Calculated properties

| compound | case | functional | remark | peak cross-section of the O K-edge absorption (the only peak) [Mb] |
|---|---|---|---|---|
| low-density a-InGaZnO₄ model with ρ = 5.53 g·cm⁻³ | mean spectrum of 8 random O atoms, defect-free, quenched sample 5, 1 eV broadening, energy scale calibrated to ZnO's measured peak | LAK with a full core hole on r2SCAN geometries | not checked against measurements; a learned potential made the glass | 1.01 |